Simulation summary

W on Ga's site with added H near the interface of amorphous Al2O3 on β-Ga2O3(-201), 0.3 Å into the β-Ga2O3 from interface 1 | HISS (remark: one site in one model; the passivant doesn't stay bonded at the defect; not checked against measurements) | passivation reaction energy (negative if exothermic) exchanging atoms with H2 molecules (Fermi level at mid-gap of β-Ga2O3) -1.21 eV